Computed values

NbVSi (Pnma), (001) surface, 11.8 Å film; PBEsol; vacuum work function: 4.30 eV